Relaxed structures from a DFT study of Ti on Ga's site at the threading edge (a-type) dislocation in GaN (P63mc)

They can include metastable forms and reference structures, such as a clean host or a free molecule. Learned potentials proposed many of the starting structures, and made any amorphous part.

The defect in the dipole's cell (Ga339N340Ti, net moment 1 μB), relaxed in r2SCAN:
680
Lattice="27.1075 0 -0.0001 1.6682 27.6389 -0.0003 0 0 10.3674" pbc="T T T"
Ga 19.478 0.185 0.004
Ga 22.835 0.224 0.002
Ga 16.116 0.283 0.004
Ga 26.237 0.38 0
Ga 12.712 0.486 0.003
Ga 2.539 0.556 0
Ga 5.939 0.697 0
Ga 9.31 0.672 0.002
Ga 17.839 2.933 0
Ga 21.151 2.904 -0.001
Ga 14.497 3.058 -0.001
Ga 7.631 3.46 0
Ga 14.935 8.548 -0.001
Ga 16.577 11.289 -0.001
Ga 18.129 14.013 0
Ga 19.658 16.68 0
Ga 16.742 17.02 -0.001
Ga 13.751 17.236 0.001
Ga 10.705 17.377 0
Ga 18.446 19.754 0.004
Ga 15.435 19.964 0.004
Ga 12.338 20.103 0.002
Ga 9.195 20.174 -0.001
Ga 17.536 22.573 0.007
Ga 14.176 22.769 0.001
Ga 10.885 22.882 0
Ga 19.426 25.131 0.014
Ga 22.842 25.098 0.012
Ga 15.997 25.35 0.006
Ga 26.284 25.283 0.003
Ga 2.579 25.46 -0.001
Ga 12.614 25.537 0.002
Ga 5.945 25.592 -0.001
Ga 9.278 25.622 0
Ga 21.09 22.336 0.063
Ga 21.157 19.193 0.15
N 18.026 8.427 1.947
N 21.157 8.381 1.946
N 24.294 8.429 1.945
N 14.932 8.564 1.947
N 27.401 8.571 1.943
N 3.318 8.796 1.934
N 11.915 8.778 1.938
N 6.135 9.194 1.886
N 9.097 9.176 1.889
N 19.627 11.178 1.938
N 22.693 11.175 1.936
N 16.588 11.31 1.941
N 25.739 11.303 1.937
N 1.626 11.531 1.935
N 13.599 11.53 1.939
N 4.561 11.827 1.92
N 10.668 11.817 1.923
N 7.619 11.941 1.917
N 21.159 13.925 1.925
N 18.146 14.04 1.934
N 24.179 14.021 1.927
N 15.177 14.289 1.939
N 27.152 14.275 1.933
N 3.022 14.52 1.932
N 12.203 14.522 1.936
N 6.073 14.658 1.93
N 9.159 14.658 1.932
N 19.675 16.729 1.917
N 22.649 16.702 1.91
N 16.751 17.042 1.939
N 25.576 17.01 1.926
N 1.461 17.24 1.935
N 13.759 17.255 1.942
N 4.517 17.382 1.937
N 7.615 17.432 1.939
N 10.71 17.389 1.941
N 21.174 19.476 1.933
N 23.921 19.742 1.91
N 18.413 19.777 1.93
N 26.909 19.947 1.931
N 15.415 19.977 1.944
N 2.892 20.087 1.94
N 12.33 20.108 1.946
N 6.036 20.166 1.944
N 9.193 20.174 1.946
N 24.765 22.511 1.945
N 19.478 0.16 1.971
N 22.832 0.194 1.969
N 16.12 0.254 1.972
N 26.236 0.346 1.963
N 2.537 0.522 1.964
N 12.715 0.455 1.969
N 5.939 0.675 1.97
N 9.311 0.65 1.972
N 17.839 2.913 1.964
N 21.15 2.883 1.962
N 24.479 2.943 1.962
N 14.498 3.033 1.966
N 0.748 3.085 1.962
N 11.094 3.238 1.97
N 4.167 3.274 1.967
N 7.632 3.449 1.982
N 19.527 5.623 1.957
N 22.784 5.629 1.956
N 16.265 5.696 1.959
N 26.064 5.714 1.957
N 12.963 5.849 1.964
N 2.284 5.876 1.96
N 5.701 6.15 1.972
N 9.558 6.124 1.974
N 21.109 22.302 2.01
N 17.522 22.551 1.963
N 28.138 22.702 1.951
N 4.338 22.836 1.953
N 14.166 22.753 1.96
N 7.614 22.896 1.955
N 10.881 22.869 1.957
N 19.428 25.101 1.985
N 22.842 25.065 1.984
N 26.287 25.25 1.965
N 15.996 25.321 1.97
N 2.58 25.43 1.96
N 12.614 25.515 1.966
N 5.944 25.568 1.962
N 9.277 25.602 1.964
Ga 19.488 2.011 2.594
Ga 22.823 2.042 2.593
Ga 16.147 2.104 2.595
Ga 26.196 2.182 2.592
Ga 12.757 2.3 2.596
Ga 2.493 2.361 2.594
Ga 5.924 2.534 2.598
Ga 9.332 2.511 2.599
Ga 21.155 4.726 2.591
Ga 17.879 4.756 2.592
Ga 24.441 4.783 2.59
Ga 0.658 4.919 2.59
Ga 14.579 4.875 2.592
Ga 4.053 5.111 2.595
Ga 11.203 5.079 2.597
Ga 7.641 5.315 2.635
Ga 16.432 7.535 2.593
Ga 19.577 7.463 2.592
Ga 22.74 7.468 2.591
Ga 25.896 7.55 2.591
Ga 1.9 7.698 2.591
Ga 13.333 7.677 2.594
Ga 4.912 7.91 2.591
Ga 10.321 7.89 2.594
Ga 21.158 10.213 2.59
Ga 18.069 10.262 2.592
Ga 24.252 10.263 2.59
Ga 15.023 10.405 2.592
Ga 27.308 10.409 2.589
Ga 3.197 10.635 2.585
Ga 12.032 10.622 2.588
Ga 6.115 10.982 2.585
Ga 9.116 10.97 2.586
Ga 19.623 13 2.588
Ga 22.693 12.996 2.586
Ga 16.592 13.144 2.59
Ga 25.735 13.133 2.586
Ga 1.61 13.373 2.584
Ga 13.616 13.376 2.588
Ga 4.582 13.638 2.587
Ga 10.647 13.631 2.589
Ga 7.617 13.74 2.587
Ga 21.153 15.73 2.58
Ga 24.195 15.836 2.581
Ga 18.131 15.861 2.591
Ga 15.188 16.134 2.589
Ga 27.144 16.116 2.582
Ga 3.028 16.347 2.586
Ga 12.198 16.351 2.591
Ga 6.078 16.476 2.588
Ga 9.153 16.477 2.59
Ga 19.71 18.537 2.593
Ga 22.623 18.506 2.574
Ga 16.847 18.888 2.593
Ga 25.486 18.852 2.573
Ga 1.388 19.075 2.585
Ga 13.833 19.091 2.592
Ga 4.484 19.212 2.586
Ga 10.744 19.219 2.59
Ga 7.616 19.26 2.588
Ga 19.148 21.508 2.586
Ga 23.153 21.46 2.584
Ga 15.772 21.787 2.584
Ga 26.525 21.751 2.575
Ga 2.724 21.911 2.582
Ga 12.488 21.936 2.587
Ga 5.99 21.997 2.586
Ga 9.238 22.006 2.588
Ga 21.127 24.156 2.611
Ga 24.616 24.332 2.591
Ga 17.655 24.38 2.596
Ga 28.032 24.527 2.587
Ga 14.259 24.587 2.592
Ga 4.292 24.669 2.588
Ga 7.616 24.733 2.59
Ga 10.925 24.706 2.591
Ga 22.826 26.928 2.597
Ga 19.452 26.962 2.597
Ga 26.235 27.086 2.592
Ga 16.044 27.164 2.595
Ga 2.537 27.263 2.591
Ga 5.932 27.411 2.592
Ga 9.287 27.45 2.593
Ga 12.645 27.361 2.594
Ga 7.611 8.457 2.716
N 21.156 4.74 4.549
N 24.439 4.801 4.548
N 0.652 4.942 4.549
N 16.44 7.53 4.538
N 19.579 7.463 4.539
N 22.739 7.47 4.538
N 25.888 7.549 4.535
N 1.88 7.688 4.53
N 13.352 7.664 4.534
N 4.875 7.884 4.52
N 10.355 7.863 4.523
N 7.609 8.161 4.508
N 21.158 10.206 4.532
N 18.065 10.251 4.533
N 24.256 10.253 4.531
N 15.017 10.386 4.533
N 27.314 10.392 4.529
N 3.206 10.615 4.525
N 12.023 10.6 4.529
N 6.129 10.94 4.502
N 9.1 10.925 4.505
N 19.617 12.986 4.525
N 22.698 12.983 4.522
N 16.58 13.125 4.529
N 25.748 13.115 4.524
N 1.626 13.35 4.526
N 13.6 13.351 4.531
N 4.597 13.614 4.519
N 10.632 13.606 4.522
N 7.616 13.719 4.517
N 21.151 15.71 4.505
N 18.126 15.844 4.522
N 24.201 15.82 4.512
N 15.178 16.109 4.533
N 27.156 16.09 4.525
N 3.04 16.328 4.527
N 12.187 16.331 4.532
N 6.083 16.462 4.527
N 9.148 16.462 4.529
N 19.709 18.514 4.505
N 22.635 18.483 4.486
N 25.504 18.816 4.514
N 16.845 18.859 4.536
N 1.394 19.058 4.532
N 13.832 19.074 4.54
N 4.487 19.204 4.535
N 10.743 19.21 4.539
N 7.617 19.255 4.537
N 23.3 21.478 4.524
N 26.556 21.761 4.546
N 2.731 21.921 4.545
N 5.992 22.006 4.545
N 9.238 22.013 4.547
N 19.488 2.029 4.559
N 16.146 2.126 4.559
N 22.823 2.064 4.556
N 26.197 2.216 4.553
N 12.754 2.332 4.561
N 2.494 2.395 4.558
N 9.329 2.535 4.569
N 5.926 2.559 4.568
N 17.882 4.77 4.551
N 14.584 4.892 4.553
N 4.048 5.138 4.558
N 11.206 5.104 4.561
N 7.637 5.327 4.593
N 19.027 21.544 4.554
N 15.747 21.795 4.555
N 12.484 21.942 4.55
N 21.118 24.124 4.592
N 17.641 24.419 4.566
N 24.626 24.373 4.559
N 14.254 24.613 4.559
N 28.036 24.56 4.552
N 4.294 24.694 4.551
N 10.923 24.725 4.555
N 7.617 24.752 4.552
N 22.823 26.938 4.568
N 19.452 26.977 4.568
N 26.239 27.125 4.556
N 16.038 27.199 4.561
N 2.54 27.3 4.555
N 5.936 27.44 4.558
N 12.64 27.389 4.561
N 9.287 27.474 4.56
Ga 22.64 16.699 5.148
Ga 23.927 19.735 5.119
Ga 19.478 0.176 5.187
Ga 22.832 0.216 5.184
Ga 16.117 0.277 5.187
Ga 26.238 0.382 5.184
Ga 12.711 0.488 5.186
Ga 2.539 0.557 5.184
Ga 5.939 0.698 5.184
Ga 9.309 0.673 5.185
Ga 17.84 2.93 5.183
Ga 21.151 2.901 5.183
Ga 24.479 2.966 5.181
Ga 0.747 3.116 5.181
Ga 14.497 3.057 5.183
Ga 4.167 3.309 5.181
Ga 11.092 3.27 5.183
Ga 7.631 3.46 5.184
Ga 19.529 5.63 5.18
Ga 22.783 5.638 5.179
Ga 16.27 5.703 5.179
Ga 26.059 5.725 5.176
Ga 2.277 5.889 5.171
Ga 12.97 5.858 5.174
Ga 9.556 6.148 5.171
Ga 5.704 6.178 5.169
Ga 18.027 8.419 5.182
Ga 21.157 8.376 5.181
Ga 24.294 8.423 5.18
Ga 14.936 8.549 5.182
Ga 27.397 8.557 5.179
Ga 3.309 8.774 5.178
Ga 11.923 8.755 5.181
Ga 6.165 9.137 5.157
Ga 9.064 9.118 5.159
Ga 19.622 11.165 5.181
Ga 22.696 11.162 5.179
Ga 16.579 11.293 5.182
Ga 25.747 11.286 5.178
Ga 1.637 11.508 5.176
Ga 13.589 11.506 5.18
Ga 4.581 11.799 5.173
Ga 10.648 11.788 5.175
Ga 7.618 11.916 5.172
Ga 21.158 13.911 5.176
Ga 18.136 14.026 5.18
Ga 24.188 14.006 5.174
Ga 15.161 14.264 5.18
Ga 27.168 14.25 5.175
Ga 3.04 14.498 5.177
Ga 12.186 14.499 5.181
Ga 6.08 14.642 5.178
Ga 9.152 14.642 5.179
Ga 19.682 16.729 5.176
Ga 16.744 17.018 5.182
Ga 25.585 16.987 5.168
Ga 1.471 17.22 5.177
Ga 13.752 17.234 5.184
Ga 4.524 17.371 5.18
Ga 7.616 17.424 5.181
Ga 10.705 17.377 5.183
Ga 21.186 19.518 5.153
Ga 18.433 19.757 5.183
Ga 26.903 19.938 5.172
Ga 15.426 19.965 5.186
Ga 2.891 20.085 5.18
Ga 12.334 20.104 5.186
Ga 6.037 20.168 5.182
Ga 9.194 20.175 5.183
Ga 21.019 22.199 5.22
Ga 24.799 22.533 5.175
Ga 17.482 22.578 5.188
Ga 28.148 22.725 5.178
Ga 14.158 22.771 5.185
Ga 4.341 22.855 5.18
Ga 7.615 22.91 5.182
Ga 10.88 22.883 5.184
Ga 19.426 25.106 5.192
Ga 22.836 25.062 5.19
Ga 26.288 25.287 5.184
Ga 15.991 25.356 5.189
Ga 2.582 25.463 5.183
Ga 12.611 25.54 5.186
Ga 5.946 25.593 5.183
Ga 9.277 25.623 5.184
N 26.235 0.345 7.147
N 2.537 0.522 7.148
N 17.839 2.912 7.148
N 21.15 2.883 7.146
N 24.479 2.942 7.145
N 14.498 3.032 7.149
N 0.748 3.084 7.145
N 19.527 5.622 7.14
N 22.784 5.628 7.139
N 16.265 5.695 7.143
N 26.064 5.713 7.14
N 12.963 5.849 7.147
N 2.284 5.876 7.144
N 18.026 8.426 7.131
N 21.157 8.379 7.13
N 24.295 8.428 7.129
N 14.931 8.563 7.13
N 27.401 8.57 7.127
N 3.317 8.796 7.118
N 11.915 8.778 7.122
N 6.135 9.194 7.069
N 9.097 9.176 7.073
N 19.626 11.174 7.121
N 22.693 11.171 7.119
N 16.587 11.308 7.124
N 25.738 11.301 7.12
N 1.625 11.532 7.119
N 13.599 11.531 7.123
N 4.561 11.827 7.104
N 10.668 11.818 7.107
N 7.618 11.941 7.1
N 21.158 13.913 7.107
N 18.145 14.034 7.115
N 24.178 14.016 7.109
N 15.178 14.29 7.124
N 27.15 14.276 7.118
N 3.021 14.521 7.115
N 12.203 14.523 7.119
N 6.072 14.658 7.114
N 9.159 14.658 7.116
N 19.674 16.709 7.099
N 22.64 16.682 7.075
N 16.755 17.044 7.124
N 25.567 17.011 7.113
N 1.457 17.241 7.118
N 13.761 17.256 7.125
N 4.516 17.383 7.121
N 7.615 17.432 7.123
N 10.711 17.39 7.124
N 21.224 19.375 7.056
N 18.456 19.773 7.126
N 23.916 19.761 7.074
N 26.897 19.947 7.116
N 15.43 19.976 7.128
N 2.888 20.087 7.125
N 12.335 20.108 7.131
N 6.035 20.166 7.129
N 9.194 20.174 7.131
N 24.751 22.51 7.15
N 28.134 22.7 7.138
N 4.336 22.835 7.138
N 14.168 22.752 7.146
N 7.613 22.895 7.139
N 10.882 22.868 7.142
N 26.286 25.249 7.148
N 2.579 25.429 7.144
N 5.944 25.568 7.146
N 9.277 25.602 7.148
N 19.478 0.159 7.155
N 22.831 0.192 7.152
N 16.12 0.252 7.155
N 12.715 0.454 7.153
N 5.939 0.675 7.154
N 9.311 0.65 7.156
N 11.094 3.238 7.154
N 4.166 3.274 7.151
N 7.632 3.449 7.166
N 5.701 6.15 7.156
N 9.558 6.124 7.158
N 21.109 22.285 7.206
N 17.527 22.545 7.16
N 19.429 25.096 7.164
N 22.839 25.062 7.162
N 15.998 25.32 7.154
N 12.614 25.514 7.15
Ti 22.635 18.522 7.719
Ga 19.488 2.011 7.777
Ga 22.822 2.042 7.775
Ga 16.147 2.103 7.777
Ga 26.196 2.182 7.776
Ga 12.757 2.3 7.78
Ga 2.493 2.361 7.778
Ga 5.924 2.534 7.782
Ga 9.332 2.51 7.783
Ga 21.155 4.725 7.775
Ga 17.878 4.756 7.775
Ga 24.441 4.783 7.774
Ga 0.658 4.918 7.774
Ga 14.579 4.874 7.776
Ga 4.053 5.111 7.779
Ga 11.203 5.078 7.781
Ga 7.641 5.314 7.819
Ga 16.431 7.534 7.777
Ga 19.576 7.462 7.776
Ga 22.74 7.467 7.775
Ga 25.896 7.55 7.774
Ga 1.9 7.698 7.775
Ga 13.333 7.676 7.777
Ga 4.912 7.91 7.775
Ga 10.32 7.89 7.777
Ga 21.158 10.211 7.774
Ga 18.068 10.26 7.775
Ga 24.253 10.261 7.773
Ga 15.023 10.404 7.775
Ga 27.309 10.408 7.772
Ga 3.197 10.635 7.769
Ga 12.032 10.623 7.771
Ga 6.115 10.982 7.768
Ga 9.115 10.97 7.77
Ga 19.619 12.994 7.771
Ga 22.693 12.99 7.769
Ga 16.59 13.141 7.773
Ga 25.736 13.13 7.769
Ga 1.61 13.374 7.768
Ga 13.616 13.377 7.771
Ga 4.581 13.638 7.77
Ga 10.647 13.632 7.773
Ga 7.616 13.741 7.771
Ga 21.145 15.709 7.76
Ga 24.194 15.824 7.759
Ga 18.125 15.851 7.767
Ga 15.189 16.137 7.773
Ga 27.143 16.116 7.766
Ga 3.026 16.348 7.77
Ga 12.199 16.352 7.774
Ga 6.077 16.477 7.772
Ga 9.153 16.477 7.773
Ga 19.725 18.503 7.751
Ga 25.493 18.849 7.765
Ga 16.864 18.89 7.775
Ga 1.385 19.075 7.768
Ga 13.842 19.092 7.775
Ga 4.482 19.212 7.771
Ga 10.747 19.219 7.774
Ga 7.616 19.261 7.772
Ga 19.166 21.517 7.78
Ga 23.088 21.515 7.752
Ga 15.776 21.786 7.772
Ga 26.515 21.753 7.762
Ga 2.721 21.911 7.767
Ga 12.49 21.936 7.773
Ga 5.99 21.997 7.77
Ga 9.239 22.006 7.772
Ga 21.126 24.162 7.774
Ga 24.614 24.34 7.772
Ga 17.657 24.379 7.778
Ga 28.031 24.527 7.771
Ga 14.26 24.586 7.776
Ga 4.291 24.669 7.772
Ga 7.616 24.732 7.774
Ga 10.925 24.705 7.775
Ga 22.825 26.929 7.776
Ga 19.452 26.961 7.778
Ga 26.235 27.086 7.776
Ga 16.045 27.163 7.779
Ga 2.537 27.262 7.775
Ga 5.932 27.411 7.776
Ga 9.287 27.45 7.777
Ga 12.645 27.36 7.778
Ga 7.61 8.457 7.899
N 19.488 2.035 9.742
N 16.145 2.13 9.742
N 22.825 2.069 9.739
N 26.197 2.215 9.737
N 12.755 2.33 9.745
N 2.494 2.394 9.741
N 21.156 4.742 9.733
N 17.881 4.771 9.734
N 24.44 4.803 9.732
N 0.652 4.942 9.733
N 14.584 4.893 9.736
N 4.048 5.138 9.742
N 11.206 5.103 9.745
N 16.439 7.53 9.722
N 19.579 7.463 9.723
N 22.739 7.47 9.722
N 25.888 7.549 9.719
N 1.88 7.688 9.714
N 13.352 7.664 9.718
N 4.875 7.884 9.703
N 10.355 7.863 9.707
N 7.609 8.161 9.692
N 18.064 10.249 9.717
N 21.158 10.205 9.716
N 24.257 10.252 9.714
N 15.015 10.385 9.717
N 27.315 10.392 9.713
N 3.206 10.616 9.709
N 12.023 10.601 9.713
N 6.129 10.94 9.686
N 9.1 10.926 9.689
N 19.615 12.983 9.708
N 22.7 12.98 9.706
N 16.575 13.119 9.712
N 25.751 13.113 9.707
N 1.625 13.353 9.71
N 13.599 13.352 9.715
N 4.597 13.615 9.703
N 10.631 13.607 9.706
N 7.616 13.719 9.7
N 21.154 15.702 9.69
N 18.109 15.828 9.701
N 24.209 15.811 9.691
N 15.177 16.111 9.716
N 27.151 16.097 9.708
N 3.036 16.33 9.711
N 12.188 16.332 9.715
N 6.081 16.463 9.711
N 9.148 16.463 9.713
N 19.684 18.477 9.666
N 22.627 18.459 9.662
N 25.461 18.835 9.702
N 16.857 18.865 9.715
N 1.377 19.061 9.714
N 13.839 19.076 9.722
N 4.481 19.205 9.719
N 10.745 19.211 9.722
N 7.615 19.256 9.721
N 23.101 21.49 9.735
N 15.786 21.792 9.741
N 26.507 21.759 9.73
N 2.715 21.92 9.73
N 12.496 21.942 9.735
N 5.988 22.006 9.729
N 9.24 22.014 9.731
N 17.66 24.412 9.748
N 24.61 24.373 9.74
N 14.261 24.61 9.742
N 28.029 24.556 9.735
N 4.292 24.693 9.735
N 10.925 24.724 9.738
N 7.617 24.752 9.736
N 19.45 26.99 9.749
N 22.827 26.958 9.748
N 26.237 27.122 9.74
N 16.041 27.195 9.745
N 2.539 27.297 9.739
N 5.935 27.439 9.742
N 12.641 27.387 9.745
N 9.287 27.473 9.744
N 9.329 2.534 9.753
N 5.926 2.558 9.752
N 7.637 5.326 9.777
N 19.181 21.529 9.76
N 21.128 24.19 9.76
Ga 6.165 9.137 10.34
Ga 9.064 9.118 10.343
Ga 24.48 2.968 10.365
Ga 0.747 3.115 10.365
Ga 4.167 3.308 10.365
Ga 11.092 3.269 10.366
Ga 19.529 5.631 10.364
Ga 22.783 5.639 10.363
Ga 16.27 5.704 10.363
Ga 26.06 5.725 10.36
Ga 2.277 5.888 10.355
Ga 12.969 5.858 10.358
Ga 9.556 6.148 10.354
Ga 5.704 6.178 10.353
Ga 18.027 8.418 10.366
Ga 21.158 8.376 10.365
Ga 24.294 8.422 10.364
Ga 27.398 8.557 10.363
Ga 3.309 8.774 10.361
Ga 11.922 8.755 10.364
Ga 19.621 11.162 10.366
Ga 22.697 11.159 10.364
Ga 25.749 11.284 10.363
Ga 1.637 11.51 10.36
Ga 13.588 11.506 10.363
Ga 4.581 11.799 10.357
Ga 10.648 11.788 10.359
Ga 7.618 11.916 10.356
Ga 21.157 13.9 10.363
Ga 24.193 13.996 10.362
Ga 15.16 14.265 10.364
Ga 27.168 14.253 10.359
Ga 3.039 14.499 10.361
Ga 12.185 14.5 10.364
Ga 6.08 14.643 10.361
Ga 9.152 14.642 10.363
Ga 22.658 16.652 10.365
Ga 25.582 16.994 10.357
Ga 1.468 17.223 10.363
Ga 4.522 17.372 10.364
Ga 7.615 17.424 10.365
Ga 23.877 19.743 10.361
Ga 26.883 19.938 10.362
Ga 2.881 20.085 10.364
Ga 6.033 20.168 10.365
Ga 24.741 22.535 10.357
Ga 28.126 22.722 10.362
Ga 4.334 22.853 10.364
Ga 7.614 22.91 10.366
